Simulation summary

Within LAK on r2SCAN geometries, an In atom (bonded to 5 O; 3.81 Å from the defect) at an O vacancy (charge 0; the missing O was bonded to 2 In and 1 Zn; nearest metals In at 2.0 Å, Zn at 2.1 Å, In at 2.6 Å, In at 2.7 Å and Ga at 3.4 Å) in amorphous In-Ga-Zn oxide (In:Ga:Zn = 3:1:1) (remark: such values missed their lab check, which had only other elements; a learned potential made the glass; it may ionize in a larger cell; the sign means little, as η is near 1) is found to have a C_Q(¹¹⁵In) of 230 MHz. An In atom (bonded to 6 O at 2.10 to 2.44 Å) in a-InGaZnO4 obtained at a quenching rate of 3 K ps⁻¹ (sample 4, generated by quenching, no defect introduced) was studied in LAK on r2SCAN geometries (remark: such values missed their lab check, which had only other elements; a learned potential made the glass), where its C_Q(¹¹⁵In) equals 327 MHz.